According to r²SCAN+rVV10, an isolated slab with 3 metal-atom layers built from bulk antipolar Pbca Hf0.5Zr0.5O2 in the (011) orientation (pristine surface, alternating planes of hafnium and zirconium, indexed using lattice parameters 10.0, 5.2 and 5.1 Å) (remark: not checked against measurements; the film left that phase as it relaxed, and what it became depends on the search; the k-mesh can miss a band edge) has an ionisation energy (mean of both faces) of 7.08 eV and an electron affinity (mean of both faces) of 2.90 eV.